DFT results

With r²SCAN, we obtain for SiN2 (space group Pa-3) a shear modulus G of 369 GPa and a Young's modulus of 820 GPa.
Calculations on GeSiB₅ (space group C2) with PBEsol yield a shear modulus G of 133 GPa and a Young's modulus of 311 GPa.
With r2SCAN+rVV10, we obtain for ditantalum silicide (Ta₂Si) (space group I4/mcm) a shear modulus G of 127 GPa and a Young's modulus of 322 GPa.
Calculations on Th₃PaC₄ (space group P4/mmm) with r2SCAN+rVV10 yield a shear modulus G of 77 GPa and a Young's modulus of 196 GPa.